- zinc-blende GaAs (F-43m), B on Ga's site next to a vacancy of Ga, charge -1, Cs symmetry: HSE06 at r²SCAN's lattice B–As separation averaged over 4 neighbours of the defect's boron atom (64-site supercell, single-k-point sampling) 2.159 Å